compound & symmetry & theory & result \\
\hline
monoclinic La-Pt-Ga compound La$_2$Pt$_2$Ga & C2/c & DFT-r2SCAN & imaginary part of the dielectric constant due to interband transitions at 0.5 eV 74; imaginary part of the dielectric constant due to interband transitions at 0.75 eV 52; imaginary part of the dielectric constant due to interband transitions at 1 eV 40; imaginary part of the dielectric constant due to interband transitions at 1.25 eV 35; imaginary part of the dielectric constant due to interband transitions at 1.5 eV 28; imaginary part of the dielectric constant due to interband transitions at 2 eV 18 \\
monoclinic potassium magnesium neptunium sulfide K$_2$MgNp$_2$S$_6$ & C2/m & DFT-HSE06 & computed direct gap E$_g$^dir 2.60 eV \\
triclinic C$_{17}$H$_{22}$N$_2$O$_2$ & P1 & r2SCAN+rVV10 & effective mass of electrons 1.90 m_e \\
monoclinic radium europium silver sulfide RaEuAgS$_3$ & C2/m & r2SCAN+rVV10 & Bader partial charge averaged over Ag sites 0.44 e; Bader partial charge averaged over Ra sites 1.50 e; Bader partial charge averaged over Eu sites 1.72 e; Bader partial charge averaged over S sites -1.22 e \\
monoclinic Ag-Au-In-Ga compound AgAu$_3$InGa & P2$_1$/m & DFT-r2SCAN & n(In 5p) per atom summed over filled states 2.3; occupied In 5p band center relative to the Fermi level -3.99 eV; n(Ga 4s) per atom summed over filled states 1.4; occupied Ga 4s band center relative to the Fermi level -6.42 eV; n(Ga 4p) per atom summed over filled states 2.3; occupied Ga 4p band center relative to the Fermi level -4.21 eV \\
orthorhombic rubidium vanadium arsenide Rb$_2$VAs$_2$ & Ibam & r2SCAN+rVV10 & E$_{form}$ -0.6 eV/atom \\
rhombohedral nickel zirconium fluoride NiZrF$_6$ & R-3 & r2SCAN+U & average on-site plus induced spin moment μ$_s$ per Ni 2 μB \\
orthorhombic magnesium tungsten oxide Mg$_2$WO$_5$ & Cmcm & DFT-r2SCAN & energy offset between the first and second valence bands 0.25 eV \\